Calculated properties

GaB₂P₃ (space group No. 44) was studied in DFT-r2SCAN, where its electron effective mass m* equals 0.32 mₑ. CaAs₂N₄ (space group No. 9) was studied in DFT-r2SCAN, where its electron effective mass m* equals 0.39 mₑ. Within optB88-vdW, AsP₅ (space group No. 8) (remark: doubtful) is found to have an electron effective mass m* of 0.38 mₑ. Within SOGGA, AgCuCdGeS4 (space group I-4) is found to have an electron effective mass m* of 0.08 mₑ. Within DFT-HSE06, Ge₄S₇O (space group No. 8) is found to have an electron effective mass m* of 0.40 mₑ. RbLiZn₃O₄ (rubidium lithium zinc oxide) (space group No. 8) was studied in DFT-PBEsol, where its electron effective mass m* equals 0.28 mₑ. Within DFT-PBEsol, YAgS₂ (yttrium silver sulfide) (space group No. 156) is found to have an electron effective mass m* of 0.84 mₑ. Within DFT-PBEsol, CaB₂S₄ (space group No. 66) is found to have an electron effective mass m* of 0.59 mₑ.